Computed values

Formula & Case & Theory & Remark & Result \\
\hline
amorphous In-Ga-O with In:Ga = 1:2 & Ga atom (neighbours O at 1.77, 1.87, 1.90 and 1.97 Å; nearest metal Ga at 2.65 Å; 4.18 Å from the defect) at an O vacancy (charge +1; the missing O was bonded to 2 In and 2 Ga; nearest metals Ga at 1.8 Å, In at 2.1 Å, In at 2.2 Å, Ga at 2.5 Å and Ga at 3.8 Å) & HSE06 on r2SCAN geometries & a learned potential made the glass; this form is never the stable one in HSE06 & net s spin on the atom (in its PAW sphere) 0.002 electrons; net p spin on the atom (in its PAW sphere) 0.003 electrons; net d spin on the atom (in its PAW sphere) 0.001 electrons \\
amorphous In-Ga-Zn-O (In:Ga:Zn = 1:4:1) & In atom (neighbours O at 2.07, 2.12, 2.15, 2.16 and 2.26 Å; nearest metal Zn at 3.14 Å; 6.0 Å from the defect) at an O vacancy holding one H (charge 0; as H on metal; the missing O was bonded to 1 In, 2 Ga and 1 Zn; nearest metals Ga at 1.8 Å, Zn at 2.1 Å, In at 2.3 Å, Ga at 2.5 Å and Ga at 3.5 Å) & HSE06 on r2SCAN geometries & a learned potential made the glass; it may ionize in a larger cell; this form is never the stable one in HSE06 & net s spin on the atom (in its PAW sphere) 0.003 electrons; net p spin on the atom (in its PAW sphere) 0.000 electrons; net d spin on the atom (in its PAW sphere) 0.000 electrons \\
amorphous InGaZnO4 & O atom (neighbours Ga at 1.85 Å (which has 4 O), In at 2.18 Å (6 O), In at 2.26 Å (6 O), In at 2.64 Å (4 O); 2.97 Å from the defect) at an O vacancy (charge +1; the missing O was bonded to 2 In and 1 Ga; nearest metals In at 1.9 Å, In at 2.0 Å, Ga at 2.6 Å, Ga at 2.7 Å and In at 3.5 Å) & DFT-r2SCAN & a learned potential made the glass & net s spin on the atom (in its PAW sphere) 0.004 electrons; net p spin on the atom (in its PAW sphere) 0.037 electrons \\
amorphous In-Ga-Zn oxide (In:Ga:Zn = 1:1:2) & Zn atom (neighbours O at 1.90, 1.91 and 2.01 Å; nearest metal Ga at 2.84 Å; 1.97 Å from the defect) at an O vacancy (charge +1; the missing O was bonded to 1 Ga and 2 Zn; nearest metals Ga at 1.8 Å, Zn at 2.0 Å, Zn at 2.4 Å, Zn at 3.5 Å and Zn at 3.7 Å) & LAK on r2SCAN geometries & a learned potential made the glass; this form is never the stable one in HSE06 & net s spin on the atom (in its PAW sphere) 0.015 electrons; net p spin on the atom (in its PAW sphere) 0.031 electrons; net d spin on the atom (in its PAW sphere) 0.021 electrons \\
amorphous In-Ga-O with In:Ga = 1:1 & In atom (neighbours O at 2.11, 2.12, 2.24, 2.25, 2.25, 2.41 and 2.52 Å; nearest metal Ga at 3.01 Å; 4.79 Å from the defect) at an O vacancy (charge +1; the missing O was bonded to 3 In and 1 Ga; nearest metals In at 2.1 Å, In at 2.2 Å, In at 2.5 Å, Ga at 3.2 Å and Ga at 3.2 Å) & LAK on r2SCAN geometries & a learned potential made the glass; this form is never the stable one in HSE06 & net s spin on the atom (in its PAW sphere) 0.005 electrons; net p spin on the atom (in its PAW sphere) 0.002 electrons; net d spin on the atom (in its PAW sphere) 0.000 electrons \\
amorphous In-Ga-Zn-O (In:Ga:Zn = 1:1:4) & O atom (neighbours Zn at 1.88 Å (which has 4 O), In at 2.06 Å (3 O), In at 2.14 Å (5 O); 2.91 Å from the defect) at an O vacancy holding one H (charge 0; as H on metal; the missing O was bonded to 2 In and 2 Zn; nearest metals In at 1.9 Å, In at 2.2 Å, Zn at 2.3 Å, Zn at 2.5 Å and In at 3.5 Å) & HSE06 on r2SCAN geometries & a learned potential made the glass; it may ionize in a larger cell; this form is never the stable one in HSE06 & net s spin on the atom (in its PAW sphere) 0.008 electrons; net p spin on the atom (in its PAW sphere) 0.061 electrons \\
amorphous In-Zn-O with In:Zn = 1:5 & Zn atom (neighbours O at 1.91, 1.96, 2.02 and 2.18 Å; H at 1.74 Å; nearest metal Zn at 2.65 Å; 1.74 Å from the defect) at interstitial H (charge 0; as H on metal; nearest metals Zn at 1.7 Å, Zn at 2.2 Å, Zn at 2.6 Å, In at 2.6 Å and Zn at 2.6 Å) & LAK on r2SCAN geometries & a learned potential made the glass; this form is never the stable one in HSE06 & net s spin on the atom (in its PAW sphere) 0.001 electrons; net p spin on the atom (in its PAW sphere) 0.002 electrons; net d spin on the atom (in its PAW sphere) 0.066 electrons \\
amorphous Ga-Zn-O with Ga:Zn = 1:5 & Zn atom (neighbours O at 1.93, 1.94 and 2.00 Å; nearest metal Zn at 2.88 Å; 1.99 Å from the defect) at an O vacancy holding one H (charge 0; as H on metal; the missing O was bonded to 1 Ga and 3 Zn; nearest metals Ga at 1.7 Å, Zn at 2.0 Å, Zn at 2.0 Å, Zn at 2.2 Å and Zn at 3.1 Å) & LAK on r2SCAN geometries & a learned potential made the glass; this form is never the stable one in HSE06 & net s spin on the atom (in its PAW sphere) 0.021 electrons; net p spin on the atom (in its PAW sphere) 0.038 electrons; net d spin on the atom (in its PAW sphere) 0.016 electrons \\